First-principles data

Compound & Space group & Case & Functional & Remark & Result \\
\hline
Rh & Fm-3m & adsorbed atomic N on the (111) surface, unreconstructed, with the B step (close-packed, with a triangular microfacet), on the vicinal (332) surface with terraces 12.3 Å wide, one N per 8.0 Å of step, with N at the step, bonded to 1 Rh of the step's edge, 1 Rh of the terrace and 2 Rh of the step's foot & RPBE on rescaled PBEsol geometries & not checked against measurements; a single point with large forces left, so relaxing it would change the energy & relative energy ΔE with respect to the most favorable terrace site 0.29 eV \\
amorphous In-Zn mixed oxide with a molar In-to-Zn ratio of 1:2 & - & O atom (bonded to 5 Zn at 2.01 to 2.20 Å), defect-free, melt-quenched sample 3 & r2SCAN with semicore states & such values missed their lab check; a learned potential made the glass & ¹⁷O quadrupolar coupling constant C_Q 2.52 MHz \\
yttrium and tungsten co-doped HfO$_{2}$, monoclinic P21/c polymorph, 12.5% and 6.25% of cation sites respectively & - & unstressed, disorder represented by a single Hf$_{26}$Y$_{4}$W$_{2}$O$_{64}$ quasirandom cell & LDA & not checked against measurements & shortest edge length of the pseudo-cubic unit cell 5.078 Å; intermediate edge length of the pseudocubic cell 5.165 Å; long-axis lattice parameter of the pseudocubic cell 5.225 Å \\
zinc-blende gallium arsenide & - & complex of carbon incorporated on the arsenic sublattice and an arsenic-site vacancy (CAs–VAs), M$_{tot}$ = 0 μ_B at q = 0, M$_{tot}$ = 1 μ_B at q = -1, metastable state at q = 0 & DD-r2SCAN + one-dimensional multiphonon theory with HSE06 coupling & one charge is never the lowest (negative U); such values missed their lab check badly, and real capture can be far faster & electron capture cross section by direct multiphonon emission at 300 K for the defect in charge state 0 1.6e-15 cm² \\
the reaction Si(CH3)3(OC(CH3)(CHC(CH3)(O)))* → Si(CH3)2(OC(CH3)(CHC(CH3)(O)))* + CH3* on Cu(111) & - & - & rev-vdW-DF2 & not checked against measurements & reaction energy for separately adsorbed reactants and products 0.60 eV \\
SiO$_{2}$ on polar 4H-SiC surfaces & - & Si atom (bonded to 4 C at 1.74 to 1.90 Å; 2.8 Å from the defect's centre; 3.7 Å into the 4H-SiC from the interface at the Si face (0001) of 4H-SiC) at a Si vacancy (charge +1; spin moment 1 μB; 5.8 Å into the 4H-SiC from the interface at the Si face (0001) of 4H-SiC) in a stack & HSE06 ΔSCF & atoms' shifts narrowly missed their lab check; one small model of the interface; the mean of any spin-split line; atoms move off their sites; the frozen core made Si's shifts 12% too large in test molecules & defect-induced shift in the Si 2p binding energy of the same atom 0.53 eV \\
the aqueous cleavage of the Si-O bond of Si(OH)3-OH by HF & - & 6 further explicit waters, etchant at 1 mol/L, associative path & ωB97M-V/C-PCM//B3LYP-D4 & this method missed its lab check & largest free energy barrier at 25 °C measured from the reactants or any preceding minimum 62.9 kJ mol⁻¹; log10 k (Eyring, per bond, k in s⁻¹, 25 °C, 1 M etchant) 1.8 \\
beta-Ga2O3 & C2/m & Ti on Ga's site next to Zn on Ga's site, charge +1, spin 1/2, on the Ga site with 4 O at a mean 1.84 Å and the Ga site with 6 O at a mean 2.00 Å, about C1 symmetry, nucleus: Ga with 4 O at 1.82 to 1.87 Å, 3.24 Å from the atom with the most spin & r2SCAN on HSE06 geometries & the sign means little, as η is near 1 & ⁶⁹Ga quadrupole coupling constant 18.2 MHz \\
gaseous NbFI4 & - & - & ωB97X-D3(BJ) & - & electric dipole magnitude 0.54 D \\
SiHCl$_{3}$(ads) on (Co,Si)-terminated CoSi(100) with PF$_{3}$(ads) already present at 4.3 nm⁻² & - & surface cell area 1.17 nm² & RPBE//rev-vdW-DF2 & the same calculation in rev-vdW-DF2 missed its lab check on clean surfaces; an adsorbed state may be short-lived & E$_{ad}$ (negative = bound) 0.38 eV \\
trigonal Ni$_{2}$Al$_{3}$ & P$\bar{3}$m1, no. 164 & F at a vacancy of Ni near Ni on Al's site, replacing one 1a Al atom & PBEsol + defect scattering theory & not checked against measurements & direction-averaged residual resistivity per atomic percent in the dilute limit 35.9 μΩ cm per at.% \\
substitutional Zr at the Ir site 0.6 Å below the Si-terminated IrSi(011) surface & - & lattice constants ordered b < a < c, zirconium displaced from the site upon relaxation & rev-vdW-DF2 & this method missed its lab check on pure metals & E$_{sub}$ (Zr replacing Ir, solid Zr and Ir as references) -0.12 eV \\
an O vacancy in amorphous In-Ga-Zn oxide (In:Ga:Zn = 1:1:4) & - & 156-atom sample no. 4 & HISS + transition-state theory with r2SCAN prefactors & a learned potential made the glass; not checked against measurements; corrected for the glass's own relaxation & log10 of the defect diffusion coefficient in cm²/s at 100 °C, with the Fermi level at the CBM and trapping at charge 0 -31.9 \\
Ta(N(CH$_{3}$)$_{2}$)5(g) + H(g) → Ta(CH$_{3}$NCH$_{2}$)(N(CH$_{3}$)$_{2}$)4(g) + H$_{2}$(g) & - & - & ωB97M-V//ωB97X-D3(BJ) & - & Eckart tunnelling correction κ for the highest-energy TS at 100 °C 1.9; Eckart tunnelling correction κ for the highest-energy TS at 200 °C 1.5; Eckart tunnelling correction κ for the highest-energy TS at 300 °C 1.3; Eckart tunnelling correction κ for the highest-energy TS at 400 °C 1.2 \\
bare monoclinic HfO2(-111) & - & etch step *OH + *OH → *O + H2O(g) (H2O forming from OH and a neighbouring OH; once the site has reacted with 2 HF), 1.31 nm² cell & r2SCAN+rVV10 & the reference surface relaxed to a lower form; the saddle covers only a later part of the step & interatomic O-H distance in the activated complex (bond made by the reaction) 1.16 Å; r(O-H) at the TS, bond broken 1.30 Å; O-Hf interatomic distance at the saddle point, shorter of two bonds the reaction breaks 2.12 Å; O-Hf interatomic distance at the saddle point, longer of two bonds the reaction breaks 3.36 Å; lower bound on ν‡, the imaginary frequency at the saddle point 922 cm^-1 \\
β-Si$_{3}$N$_{4}$(0001) surface with 6.0 NH$_{2}$/nm² and 6.0 NH/nm² & - & reaction N-Ta(NH2)2(NMe2)2* + NH3 → N-Ta(NH2)3(NMe2)* + HNMe2 (co-reactant's ligand exchange; following N-H* + Ta(NMe2)5 → N-Ta(NMe2)4* + HNMe2 and then N-Ta(NMe2)4* + NH3 → N-Ta(NH2)(NMe2)3* + HNMe2 and then N-Ta(NH2)(NMe2)3* + NH3 → N-Ta(NH2)2(NMe2)2* + HNMe2; the grafted Ta is bonded to one NH of the surface), 1.50 nm² supercell & r2SCAN+rVV10 & - & newly formed Ta–N bond distance in the final state 2.01 Å \\